Calculated properties

r²SCAN+U predicts that Sr₄GaMoO₈ (space group Cmmm) has a largest spin moment within a sphere of 0.52 μB.
DFT-r2SCAN predicts that spinel Co₃Se₄ has a largest spin moment within a sphere of 2.04 μB.
When MnTe (P63/mmc) is measured, the ordered moment is 5 μB (NiAs type, for Mn). r²SCAN+rVV10 predicts that α-MnTe has a largest spin moment within a sphere of 4.35 μB, a mean spin splitting in the top 1 eV of filled states of 0.267 eV, a mean spin splitting in the bottom 1 eV of empty states of 0.039 eV and a best other order less best altermagnet of 40 meV per magnetic atom.
r²SCAN+rVV10 gives Ba₂BeUS₅ (space group Cmc2₁) a largest spin moment within a sphere of 1.88 μB and a best other order less best altermagnet of -0.5 meV per magnetic atom.
r²SCAN+U gives Li₂ZnFe(PO₄)₂ (space group P2₁/m) a largest spin moment within a sphere of 3.45 μB.
DFT-r2SCAN predicts that Y6Fe2Ga (space group Immm) has a largest spin moment within a sphere of 2.38 μB.
DFT-r2SCAN gives VSn₄ (space group Im3̄m) a largest spin moment within a sphere of 2.00 μB.
DFT-r2SCAN predicts that Gd₃ScO (space group Pm3̄m) has a largest spin moment within a sphere of 7.12 μB.